DFT results

gas-phase reaction TaCl4(NMe2) → TaHCl4 + MeN=CH2 | PBE0-D3(BJ) (remark: not checked against measurements; the saddle lies below the separated products) | one-step enthalpic barrier at 298 K: 185.4 kJ mol⁻¹ | single-step entropy of the transition state relative to the reactants at 298 K and 1 bar: -12 J/(mol K)
abstraction VOCl<sub>3</sub>(g) + H(g) → VOCl<sub>2</sub>(g) + HCl(g) | PW6B95-D3(BJ)//ωB97X-D3(BJ) (remark: the same calculation in ωB97M-V missed its lab check on activation energies; a lower saddle may exist) | enthalpy of the doublet transition state relative to the separated reactants at 298 K: 9.5 kJ mol⁻¹
the gas-phase reaction SiClI3 → SiClI + I2 | ωB97M(2)//ωB97M-V (remark: the same calculation in ωB97M-V missed its lab check on main-group barriers) | enthalpy barrier at 298 K for one step: 321.5 kJ mol⁻¹
gas-phase abstraction Ti(N(CH3)2)3Cp + H → Ti(CH3NCH2)(N(CH3)2)2Cp + H2 | r²SCAN-D4//ωB97X-D3(BJ) (remark: the same calculation in ωB97M-V missed its lab check on activation energies) | enthalpy of the doublet transition state relative to the separated reactants at 298 K: -24.6 kJ mol⁻¹
gas-phase reaction BH2F → BH + HF | PBE0-D3(BJ) (remark: not checked against measurements; the saddle lies below the separated products) | one-step enthalpic barrier at 298 K: 477.9 kJ mol⁻¹ | single-step entropy of the transition state relative to the reactants at 298 K and 1 bar: 14 J/(mol K)
gas-phase reaction AlH2I → AlH + HI | CCSD(T)//ωB97M-V (remark: not checked against measurements; the saddle lies below the separated products) | one-step enthalpic barrier at 298 K: 252.3 kJ mol⁻¹
the gas-phase reaction Al(CH3)2Br → Al(CH2)Br + CH4 | RPBE//PBE0-D3(BJ) (remark: the same calculation in ωB97M-V missed its lab check on main-group barriers) | enthalpy barrier at 298 K for one step: 305.8 kJ mol⁻¹
the gas-phase reaction Te(OtBu)2 → Te(OH)(OtBu) + Me2C=CH2 | ωB97M-V//PBE0-D3(BJ) (remark: not checked against measurements) | one-step enthalpic barrier at 298 K: 224.9 kJ mol⁻¹ | Gibbs free energy of activation at 298 K and 1 bar (one step): 219 kJ mol⁻¹ | Gibbs free energy of activation at 500 K and 1 bar (one step): 215 kJ mol⁻¹ | Gibbs free energy of activation at 700 K and 1 bar (one step): 212 kJ mol⁻¹
gas-phase reaction La(OEt)3 + H2O → La(OH)(OEt)2 + EtOH | CCSD(T)//PBE0-D3(BJ) (remark: not checked against measurements; the saddle lies below the separated products; the reactants first form a complex; the barrier from the reactants' complex may be much higher) | single-step enthalpy of the transition state relative to separated reactants at 298 K: -65.5 kJ mol⁻¹
gas-phase ligand-exchange reaction MoF<sub>5</sub> + Si<sub>2</sub>H<sub>6</sub> → MoHF<sub>4</sub> + SiH<sub>3</sub>SiH<sub>2</sub>F | PW6B95-D3(BJ)//ωB97X-D3(BJ) (ωB97X-V for some structures) (remark: not checked against measurements) | enthalpy of the doublet transition state relative to the separated reactants at 298 K: 36.1 kJ mol⁻¹
the gas-phase reaction Si(tBu)(OMe)3 → SiH(OMe)3 + Me2C=CH2 | ωB97M-V//PBE0-D3(BJ) (remark: not checked against measurements) | one-step enthalpic barrier at 298 K: 340.5 kJ mol⁻¹ | Gibbs free energy of activation at 298 K and 1 bar (one step): 346 kJ mol⁻¹ | Gibbs free energy of activation at 500 K and 1 bar (one step): 349 kJ mol⁻¹ | Gibbs free energy of activation at 700 K and 1 bar (one step): 352 kJ mol⁻¹
the gas-phase reaction Ti(iPr)(OMe)3 → TiH(OMe)3 + propene | CCSD(T)//PBE0-D3(BJ) (remark: not checked against measurements) | one-step enthalpic barrier at 298 K: 147.6 kJ mol⁻¹
gas-phase reaction Al(CH3CH(CH2)CH3)2(CH2CHCH2) → Al(CH3CH(CH2)CH3)(CH2CHCH2)(CH3) + CH3CHCH2 | PBE0-D3(BJ) (remark: the same calculation in ωB97M-V missed its lab check on main-group barriers; a bond opens before this saddle, over an unknown barrier) | enthalpy barrier at 298 K for one step: 148.5 kJ mol⁻¹ | entropy change on activation at 298 K and 1 bar, one step: -5 J/(mol K)
the gas-phase ligand exchange AlF3 + SiH2Cl2 → AlClF2 + SiH2ClF | PW6B95-D3(BJ)//ωB97X-D3(BJ) (remark: not checked against measurements; the saddle lies below the separated products) | H(TS) − H(separated reactants) at 298 K on the singlet (S = 0) surface: -22.8 kJ mol⁻¹
gas-phase reaction Ga(nPr)3 → GaH(nPr)2 + propene | CCSD(T)//PBE0-D3(BJ) (remark: the same calculation in ωB97M-V missed its lab check) | one-step enthalpic barrier at 298 K: 134.5 kJ mol⁻¹
the gas-phase protolysis CoCp(CO)2 + HI → CoI(CO)2 + CpH | PW6B95-D3(BJ)//ωB97X-D3(BJ) (remark: the same calculation in ωB97M-V missed its lab check on activation energies) | enthalpy barrier at 298 K with respect to the free reactants on the triplet potential energy surface: 54.0 kJ mol⁻¹